DFT results

Y6Sb5Se(010) (space group C2/m, monoclinic), 12.8 Å thick layer
functional: r2SCAN meta-GGA
mean distance to the nearest neighbour: 2.999 Å
distance between the film's outermost nuclei: 11.21 Å
shortest distance between two atoms: 2.844 Å

FeAs4 (space group C2/m), (001) surface, 9.3 Å film
functional: DFT (PBEsol)
mean distance to the nearest neighbour: 2.309 Å
distance between the film's outermost nuclei: 7.712 Å
shortest distance between two atoms: 2.269 Å

FeRh4Si2(10-11) (space group R-3m, rhombohedral), 10.4 Å thick layer
functional: DFT (PBEsol)
mean distance to the nearest neighbour: 2.401 Å
distance between the film's outermost nuclei: 9.329 Å
shortest distance between two atoms: 2.348 Å

boron monoselenide (space group P-3m1, trigonal), 2D sheet, 2 monolayers
functional: HSE06+D3
mean distance to the nearest neighbour: 1.882 Å

Sr2CaAu(010) (space group Pnma, orthorhombic), 20.6 Å thick layer
functional: r2SCAN meta-GGA
mean distance to the nearest neighbour: 3.112 Å
distance between the film's outermost nuclei: 19.46 Å
shortest distance between two atoms: 2.986 Å

monoclinic Sr2ScSbO6(010), 5.7 Å thick layer
functional: HSE06 hybrid DFT
mean distance to the nearest neighbour: 2.011 Å
distance between the film's outermost nuclei: 4.833 Å
shortest distance between two atoms: 1.889 Å

Hf2Sn(101) (space group I4/mcm, tetragonal), 12.9 Å thick layer
functional: r2SCAN meta-GGA
mean distance to the nearest neighbour: 2.890 Å
distance between the film's outermost nuclei: 11.62 Å
shortest distance between two atoms: 2.829 Å

Ti2Ta(10-11) (space group P6/mmm, hexagonal), 11.3 Å thick layer
functional: r2SCAN meta-GGA
mean distance to the nearest neighbour: 2.706 Å

NbNi2Sn(110) (space group Fm-3m, cubic), 13.0 Å thick layer
functional: r2SCAN meta-GGA
mean distance to the nearest neighbour: 2.546 Å
distance between the film's outermost nuclei: 11.59 Å
shortest distance between two atoms: 2.493 Å

YPtZnAl2(100) (space group I4mm, tetragonal), 10.2 Å thick layer
functional: r2SCAN meta-GGA
mean distance to the nearest neighbour: 2.589 Å
distance between the film's outermost nuclei: 8.421 Å
shortest distance between two atoms: 2.411 Å

Mn8N, (111)-oriented film, t ≈ 8 Å, outermost Mn atoms replaced with Fe
functional: DFT (PBEsol)
remark: doubtful
mean distance to the nearest neighbour: 2.000 Å
height between the outermost atoms: 6.274 Å
distance from a replaced site to the nearest atom of the rest of the film: 1.844 Å

Co2PtNi4 (space group Imm2), (010) surface, 5.2 Å film
functional: DFT (PBEsol)
mean distance to the nearest neighbour: 2.426 Å
distance between the film's outermost nuclei: 3.639 Å
shortest distance between two atoms: 2.392 Å

SrSbS2I(010) (space group P21/m, monoclinic), 10.5 Å thick layer
functional: DFT (PBEsol)
mean distance to the nearest neighbour: 2.692 Å
distance between the film's outermost nuclei: 8.460 Å
shortest distance between two atoms: 2.400 Å

GeAsSe (space group C2/m, monoclinic), 2D sheet, 5 monolayers
functional: HSE06+D3
mean distance to the nearest neighbour: 2.402 Å
height between the outermost atoms: 26.54 Å
mean spacing of the layers: 5.787 Å

CeCo2Ge2(100) (space group I4/mmm, tetragonal), 4.0 Å thick layer
functional: DFT (PBEsol)
mean distance to the nearest neighbour: 2.216 Å
distance between the film's outermost nuclei: 2.941 Å
shortest distance between two atoms: 2.186 Å

CdZn4Se4Te(100) (space group I-4m2, tetragonal), 8.2 Å thick layer
functional: r2SCAN meta-GGA
mean distance to the nearest neighbour: 2.454 Å
distance between the film's outermost nuclei: 6.854 Å
shortest distance between two atoms: 2.393 Å